| compound | space group | system | functional | remark | result |
|---|---|---|---|---|---|
| Ti2HgCl4 | C2/m, No. 12 | 2 GPa | rVV10 | without LO-TO splitting | maximum zone-center phonon frequency (no LO-TO splitting) 386 1/cm |
| MgSnO3 | R3c | - | TM | - | volume 11.2 A^3/atom |
| NaAlSbH | P63mc | - | GW (G0W0@HSE06) | - | calculated electronic band gap 2.75 eV |
| Li2CaPbBr6 | R3, No. 146 | - | DFT (PBEsol) | - | volume 27.8 A^3/atom |
| Cu2HgSnS3Te | Cm, No. 8 | - | PET-MAD-S 1.6 (machine-learned potential) | - | incompressibility 61 GPa |
| MgNi2Cu3 | P6/mmm, No. 191 | - | DFT (PBEsol) | - | incompressibility 139 GPa |
| Na2HOCl | P21/m | - | DFT-LDA | - | volume 13.9 A^3/atom |
| FeCu4S4 | I-42m, No. 121 | 1.5 GPa | PET-OMat-S (machine-learned potential) | without LO-TO splitting | maximum zone-center phonon frequency (no LO-TO splitting) 342 1/cm |